Calculated properties

[rev-vdW-DF2] CCHCHCHC(a) → CHCHCHC(a) + C(a) on Rh(111) precovered with 4.0 × 10¹⁴ N atoms/cm², 1.01 nm² cell (remark: this method missed its lab check on clean surfaces' barriers): transition-state energy relative to the adsorbed reactant = 1.76 eV, change in apparent activation energy relative to the clean surface, both measured from the gas phase = 0.70 eV
[r²SCAN+rVV10//rev-vdW-DF2] RuHCl(CO)3* dissociation to RuCl(CO)3* + H* at the (0001) surface of ruthenium (remark: the same calculation in rev-vdW-DF2 missed its lab check; a ligand is bound by another atom than usual): transition-state energy relative to the adsorbed reactant = 0.36 eV
[r²SCAN+rVV10//rev-vdW-DF2] CH2OH* dissociation to CHOH* + H* at the (111) surface of iridium (remark: the same calculation in rev-vdW-DF2 missed its lab check): transition-state energy relative to the adsorbed reactant = 0.36 eV
[r²SCAN+rVV10//rev-vdW-DF2] the reaction CCCHCHCCHO* → CCCHCHCCO* + H* on Mo(111) (remark: the same calculation in rev-vdW-DF2 missed its lab check): transition-state energy relative to the adsorbed reactant = 0.32 eV
[optB88-vdW//rev-vdW-DF2] surface reaction SiHCl* → SiH* + Cl* on the Si-terminated PtSi(011) surface (axes b < a < c) (remark: the same calculation in rev-vdW-DF2 missed its lab check): transition-state energy relative to the adsorbed reactant = 0.43 eV
[RPBE//rev-vdW-DF2] the reaction TiF4* → TiF3* + F* on Si-terminated C54-TiSi2(111) (remark: an earlier saddle may be higher): transition-state energy relative to the adsorbed reactant = 0.58 eV, E_TS − E(gas-phase reactant) = 0.68 eV